First-principles data

crystal & symmetry & case & theory & remark & result \\
\hline
Rh2Ni3 & I4/mmm & - & HSE06 hybrid DFT & doubtful: the cell isn't fully relaxed & volume 12 Å³ per atom \\
W5Al2 & R-3m & - & DFT (PBEsol) & - & lowest optical phonon at the zone centre (negative if imaginary) 102.7 cm⁻¹ \\
L12 YAl3 & - & - & PET-MAD-S 1.6 (machine-learned potential) & without LO-TO splitting & highest zone-center phonon frequency 289 cm⁻¹ \\
Ti3PtS3Se5 & P3m1 & - & rVV10 & - & density of states within about 0.4 eV of the Fermi level 0.365 states/eV per atom \\
GaAlSc4N2 & P-6m2 & - & r2SCAN meta-GGA & - & density of states within about 0.2 eV of the Fermi level 0.522 states/eV per atom \\
BeMgSi2P4 & I-4 & - & HSE06 hybrid DFT & - & theoretical smallest direct gap 1.995 eV; hole mass (harmonic mean over directions) 0.365 m_e \\
GaBNAs & P-6m2 & +1% biaxial strain parallel to (0001), zero out-of-plane strain & GW (G₀W₀@r2SCAN) & - & theoretical band gap 0.4 eV \\
Cu5In & C2/m & -1.5% biaxial strain in the (001) plane & r2SCAN meta-GGA & - & lattice constant a 4.488 Å; lattice constant b 7.907 Å; lattice constant c 4.553 Å; density 9.333 g/cm³; mean distance to the nearest neighbour 2.562 Å; shortest distance from Cu to its first shell of neighbours 2.521 Å \\